| Formula | Space group | Theory | Remark | ΔH_f [eV per atom] | expt. |
|---|---|---|---|---|---|
| Cd4Pt4La3 | #71 | PET-OMAD-S (machine-learned potential) | - | -0.75 | - |
| PbTl2CaBr6 | #146 | HSE06 | - | -1.39 | - |
| Mo2TiZrGe2 | #31 | PET-OMat-S (machine-learned potential) | - | -0.52 | - |
| RhKTe2 | #164 | HSE06 | doubtful: it includes the strain energy of another functional's geometry | -0.84 | - |
| GaSbO4 | #12 | optB88-vdW | - | -1.48 | - |
| CaRb2Cl2I2 | #139 | optB88-vdW | doubtful: it includes the strain energy of another functional's geometry | -2.35 | - |
| cubic SnO2 | #205 | r2SCAN | - | -1.81 | SnO2 (rutile, P42/mnm): formation enthalpy = -138.8 kcal/mol |
| LiH4AsCO3 | #14 | r2SCAN+D3(BJ) | - | -1.01 | - |